C3H3CsN2O3S in P21/c by r²SCAN+rVV10 => average Bader volume of Cs 35.6 Å^3, average Bader volume of C 10.4 Å^3, average Bader volume of O 18.0 Å^3, average Bader volume of N 14.2 Å^3, average Bader volume of H 4.4 Å^3, average Bader volume of S 5.1 Å^3
Sc-Mn-Ru compound Sc₂Mn₃Ru in C2/m by r2SCAN => average Bader volume of Sc 11.6 Å^3, average Bader volume of Mn 16.8 Å^3, average Bader volume of Ru 24.2 Å^3
Sc₃ZrC₂S₂ in P3m1 by r2SCAN => average Bader volume of Sc 9.8 Å^3, average Bader volume of Zr 12.4 Å^3, average Bader volume of C 17.4 Å^3, average Bader volume of S 23.0 Å^3
barium uranium hafnium sulfide (BaUHfS₆) in P3̄1c by r²SCAN+rVV10 => average Bader volume of Ba 28.1 Å^3, average Bader volume of U 17.4 Å^3, average Bader volume of Hf 12.3 Å^3, average Bader volume of S 32.1 Å^3
molybdenum arsenide (Mo₂As₃) in C2/m by r2SCAN => average Bader volume of Mo 14.6 Å^3, average Bader volume of As 19.4 Å^3
cesium silver fluoride (Cs₅AgF₆) in C2/m by r2SCAN => average Bader volume of Cs 35.2 Å^3, average Bader volume of Ag 25.0 Å^3, average Bader volume of F 17.3 Å^3
La-Ti-Pd compound LaTiPd₆ in P4/mmm by r2SCAN => average Bader volume of La 17.9 Å^3, average Bader volume of Ti 9.8 Å^3, average Bader volume of Pd 17.5 Å^3
Ca3Ir in Cmcm by r²SCAN+rVV10 => average Bader volume of Ca 19.8 Å^3, average Bader volume of Ir 55.7 Å^3
MgIr2Si2 in I4/mmm by r2SCAN => average Bader volume of Mg 6.2 Å^3, average Bader volume of Ir 28.2 Å^3, average Bader volume of Si 7.7 Å^3
Mg-Ga compound Mg₇Ga₂ in P3̄1m by r2SCAN => average Bader volume of Mg 16.4 Å^3, average Bader volume of Ga 36.6 Å^3
Nd-Ni-Ga compound Nd₃NiGa₁₀ in Pmmm by r2SCAN => average Bader volume of Nd 21.2 Å^3, average Bader volume of Ni 14.5 Å^3, average Bader volume of Ga 19.6 Å^3
Ti-Ir-Sn compound Ti₂Ir₃Sn₂ in R3m by r2SCAN => average Bader volume of Ti 10.1 Å^3, average Bader volume of Ir 22.0 Å^3, average Bader volume of Sn 17.7 Å^3
In-Sn compound InSn in P4/mmm by r2SCAN => average Bader volume of In 25.9 Å^3, average Bader volume of Sn 28.2 Å^3
strontium indium germanide (Sr₃In₈Ge₃) in Immm by r2SCAN => average Bader volume of Sr 20.9 Å^3, average Bader volume of In 29.2 Å^3, average Bader volume of Ge 26.6 Å^3
radium arsenide (RaAs) in P6̄2m by r²SCAN+rVV10 => average Bader volume of Ra 35.9 Å^3, average Bader volume of As 41.7 Å^3
CaLaZn2Si2 in P-3m1 by r2SCAN => average Bader volume of Ca 14.6 Å^3, average Bader volume of La 22.9 Å^3, average Bader volume of Zn 19.5 Å^3, average Bader volume of Si 27.3 Å^3
Al(IO3)3 in P63 by r2SCAN => average Bader volume of Al 3.2 Å^3, average Bader volume of I 16.1 Å^3, average Bader volume of O 14.8 Å^3
TaV2W3Mo6 in Cmmm by r2SCAN => average Bader volume of Ta 16.4 Å^3, average Bader volume of V 11.6 Å^3, average Bader volume of W 16.3 Å^3, average Bader volume of Mo 16.2 Å^3
MnH2Se2 in C2/m by r²SCAN+rVV10 => average Bader volume of Mn 10.0 Å^3, average Bader volume of H 10.3 Å^3, average Bader volume of Se 29.9 Å^3
cesium platinum uranium selenide (Cs₂Pt₃USe₆) in Fmmm by r²SCAN+rVV10 => average Bader volume of Cs 37.0 Å^3, average Bader volume of Pt 23.2 Å^3, average Bader volume of U 19.7 Å^3, average Bader volume of Se 30.1 Å^3
GaSe in P-6m2 by r²SCAN+rVV10 => average Bader volume of Ga 17.2 Å^3, average Bader volume of Se 31.8 Å^3
niobium iron silicide (Nb₂FeSi₂) in Immm by r2SCAN => average Bader volume of Nb 14.4 Å^3, average Bader volume of Fe 13.0 Å^3, average Bader volume of Si 14.9 Å^3
La-Ag-Zn compound La₂Ag₅Zn₅ in Pmmm by r2SCAN => average Bader volume of La 24.0 Å^3, average Bader volume of Ag 21.3 Å^3, average Bader volume of Zn 16.1 Å^3
In-Ga-Sn compound In₂Ga₃Sn in C2/c by r2SCAN => average Bader volume of In 24.0 Å^3, average Bader volume of Ga 20.4 Å^3, average Bader volume of Sn 26.9 Å^3
Ba3Cu2Zn2P4 in P-3m1 by r2SCAN => average Bader volume of Ba 25.9 Å^3, average Bader volume of Cu 17.0 Å^3, average Bader volume of Zn 15.1 Å^3, average Bader volume of P 27.2 Å^3
Sr2PaVS6 in P21/c by r2SCAN => average Bader volume of Sr 19.0 Å^3, average Bader volume of Pa 18.4 Å^3, average Bader volume of V 10.0 Å^3, average Bader volume of S 28.4 Å^3
C₁₀H₁₁N₃O₃ in Cc by r²SCAN+rVV10 => average Bader volume of C 9.3 Å^3, average Bader volume of H 5.0 Å^3, average Bader volume of O 16.6 Å^3, average Bader volume of N 13.1 Å^3
manganese iridium antimonide (MnIrSb₆) in C2/m by r²SCAN+rVV10 => average Bader volume of Mn 13.6 Å^3, average Bader volume of Ir 22.8 Å^3, average Bader volume of Sb 27.9 Å^3
cobalt uranium oxide (Co₃U₂O₈) in Pnnm by r²SCAN+U => average Bader volume of Co 9.3 Å^3, average Bader volume of U 15.7 Å^3, average Bader volume of O 12.9 Å^3
MgHf₂CoIr₂Al₂ in P4̄m2 by r2SCAN => average Bader volume of Mg 5.3 Å^3, average Bader volume of Hf 13.3 Å^3, average Bader volume of Co 14.7 Å^3, average Bader volume of Ir 30.8 Å^3, average Bader volume of Al 8.5 Å^3
C₁₀H₁₂N₂O₃S in P1̄ by r²SCAN+rVV10 => average Bader volume of C 9.4 Å^3, average Bader volume of H 6.0 Å^3, average Bader volume of O 17.8 Å^3, average Bader volume of N 12.3 Å^3, average Bader volume of S 4.4 Å^3
Y-Mg-Rh-In compound YMgRhIn₃ in Pmma by r2SCAN => average Bader volume of Y 18.0 Å^3, average Bader volume of Mg 6.3 Å^3, average Bader volume of Rh 25.1 Å^3, average Bader volume of In 26.8 Å^3